{"formula": "SrAl4O7", "sg": "C2/c", "case": "P substituting for Al (site 2 of 2), 1 in 16", "xc": "DFT-HSE06", "unit-cell edge length a [Å]": 13.28, "lattice constant b [Å]": 9.008, "cell length c [Å]": 5.483, "mean distance between the dopant and its 4 nearest neighbours [Å]": 1.837, "relative change in mean atomic volume [%]": -0.020}
{"formula": "MoP", "sg": "I41md", "xc": "r2SCAN+SOC", "electronic density of states near the Fermi level (within about 0.2 eV) [states/eV per atom]": 0.566, "Fermi-surface average of vF [10⁵ m/s]": 4.190}
{"formula": "Bi2Ca3NaH", "sg": "#71", "case": "(100) face, 11.5 Å film", "xc": "DFT (LDA)", "electron work function [eV]": 3.41}
{"formula": "BeSrAsH", "sg": "#156", "case": "(11-20) face, 4.0 Å film", "xc": "DFT-HSE06", "EA [eV]": 2.20}